Simulation summary

Hg2 Se1 Te4 Zn3 (space group R3m), (11-20) slab, 6.5-Å-thick slab | N12 | electron affinity: 3.76 eV
Ge2 S1 Te1 (space group P21/m), (010) slab, 6.0-Å-thick slab | HISS | electron affinity: 3.98 eV
CsAgTeS3 (space group P21/c), (001) surface, 4.1 Å film | DFT-PBEsol | electron affinity: 3.62 eV
GdCuO3 (space group Pnma), (100) surface, 6.2 Å film | HISS | electron affinity: 5.18 eV
KScSe2 (space group R-3m), (11-20) surface, 3.9 Å film | DFT-r2SCAN | electron affinity: 2.62 eV
Ir1 P1 S3 Se1 (space group C2/m), 2D form, N = 2 layers | DFT (LDA) | electron affinity: 4.48 eV
As2 B1 In2 P1 (space group Imm2), (100) slab, 7.6-Å-thick slab | v2-sregTM | electron affinity: 4.46 eV
B1 Ca1 N3 Sr2 (space group P4/mmm), (110) slab, 10.4-Å-thick slab | r2SCAN+SOC | electron affinity: 1.38 eV
B2 Ba2 Cd1 O6 (space group C2/m), (100) slab, 4.2-Å-thick slab | DFT-HSE06 | electron affinity: 1.22 eV
Al1 Ga1 Se4 Sr1 (space group P4/nbm), (101) slab, 4.8-Å-thick slab | HSE12 | electron affinity: 2.84 eV
VTe2 (space group R3m), sheet, 1 layer | HSE06+D3(BJ) (remark: doubtful: this k-mesh is coarse for a metal) | electron affinity: 4.70 eV
Cs2AgAuTe2 (space group P-6m2), (11-20) surface, 9.5 Å film | HSE12 | electron affinity: 1.87 eV